Calculated properties

Crystal, Space group, Case, Theory, Remark, Average electron effective mass [mₑ], measured
NaCl-type NaI, -, -, PBE+D3, -, 0.28, -
GeSi3O8, C2, -1.5% axial strain in the [010] direction, optB88-vdW, -, 0.57, -
trigonal K3NaCr2O8, -, ε_biax = -1% in the (10-10) plane, DFT (PBEsol), doubtful, 4.36, -
Ga3AlN4, Pm, ε_biax = -2% in the (001) plane, PBE+D3, -, 0.22, -
BaSrZr2O6, Pmm2, ε_biax = +0.75% in the (001) plane, DFT (PBE), -, 0.58, -
MgCd2Zn3O6, P3m1, -, DFT (PBE), doubtful: the gap is so narrow that the bands may be inverted, 0.13, -
ZnSiO3, Cm, -, r2SCAN meta-GGA, -, 0.35, -
BaSrHfZrO6, R-3m, -, DFT (PBEsol), -, 0.47, -
AlB4N3As2, Cm, -, rev-vdW-DF2, doubtful, 0.60, -
Rb2CsScF6, I4/m, ε_biax = +1.2% in the (110) plane, DFT (PBEsol), -, 0.51, -
ZnS, P63mc, ε_biax = +2% in the (0001) plane, DFT (PBEsol), -, 0.16, unstrained ZnS (phase not stated): electron mass = 0.28 m_e (300 K)
BiSbTe3, -, "two-dimensional (2D) nanosheet, +3% in-plane biaxial strain", DFT (PBEsol), -, 0.08, -